Simulation summary

compound	space group	method	density [g/cm³]	energy above competing phases [meV/atom]	cohesive energy [eV/atom]
NiP2Se7	C2/m	r2SCAN+rVV10	4.54	31	3.22